Simulation summary

crystal	space group	functional	computed band-gap energy [eV]
Pt3Ni2Au	P4/mmm	MS0	0.00